Computed values

crystal, case, method, remark, result
Tm-doped polar orthorhombic Hf₀.₅Zr₀.₅O₂ (Pca2₁) with Tm on 18.8% of cation sites and charge-compensating vacancies on 4.69% of O sites, "cell and ions relaxed to zero stress, single Hf₁₃Zr₁₃Tm₆O₆₁ SQS cell", r²SCAN+rVV10, the polar phase is strongly distorted, "average anion off-centering along the polar direction, relative to the fluorite sites 0.187 Å"
"oxygen-deficient ferroelectric o-phase ZrO₂ (Pca2_1), uncompensated, O-site vacancy fraction 3.12%", "(001) epilayer, biaxial strain ε∥ = 0%, cell contents Zr₃₂O₆₂", r²SCAN+rVV10, -, "average anion off-centering along the polar direction, relative to the fluorite sites 0.307 Å"
Sr-doped polar orthorhombic HfO₂ (Pca2₁) with Sr on 6.25% of cation sites and charge-compensating vacancies on 3.12% of O sites, "(001) thin film under +2% biaxial strain, one quasirandom Hf₃₀Sr₂O₆₂ supercell", r²SCAN+rVV10, -, "average anion off-centering along the polar direction, relative to the fluorite sites 0.254 Å; mean in-plane stress (tensile positive) 7.6 GPa"
Mg-doped polar orthorhombic ZrO₂ (Pca2₁) with Mg on 6.25% of cation sites and charge-compensating vacancies on 3.12% of O sites, "(001) thin film under +2% biaxial strain, one quasirandom Zr₃₀Mg₂O₆₂ supercell", r²SCAN+rVV10, -, "average anion off-centering along the polar direction, relative to the fluorite sites 0.217 Å"